DFT results

SrNbAsO2 [P4/mmm] | MACE-MPA-0 (machine-learned potential) | ΔE_f -1.89 eV/atom
TaC2 [P6/mmm], lattice fixed to that of TaB2 | MS1 | density of states N(E) averaged over approximately E_F ± 0.2 eV 0.450 states/eV per atom | mean magnitude of the group velocity on the Fermi surface 8.391 10⁵ m/s